r2SCAN with spin-orbit coupling run on InSbTe [Pnma], temperature: 600, doping: 19 finished: electron conductivity effective mass at 600 K and a carrier concentration of 10¹⁹ cm⁻³ = 0.39 m_0, maximum n-type power factor at 600 K (τ = 10 fs) = 50.4 μW/(cm K²), peak thermoelectric power factor (PF) for electrons along the most favorable axis at 600 K with a constant relaxation time of 10 fs = 75.3 μW/(cm K²), hole inertial (conductivity) effective mass at 600 K for p = 10¹⁹ cm⁻³ = 0.48 m_0, p-type PF_max (600 K, τ = 10 fs) = 28.6 μW/(cm K²), doping-optimized p-type power factor along the most favorable axis at 600 K for a 10 fs scattering time = 53.0 μW/(cm K²)